Calculated properties

compound	case	theory	remark	energy with respect to the mean of the two adjacent charge states (positive means this state is never stable) [eV]
low-density amorphous InGaZnO4 (5.24 g/cm³)	O vacancy (charge +1; the missing O was bonded to 2 In, 1 Ga and 1 Zn; nearest metals Ga at 1.8 Å, Zn at 2.3 Å, In at 2.4 Å, In at 3.1 Å and Ga at 3.7 Å)	hybrid DFT (HSE06)	not checked against measurements; a learned potential made the glass	0.65